Computed values

We ran r2SCAN+rVV10 with HSE06 band edges on RbCaF3 (100) [Pm-3m] on Ge (100) [Fd-3m] and found that its valence offset (film less substrate) is -5.65 eV and its conduction offset (film less substrate) is 2.39 eV.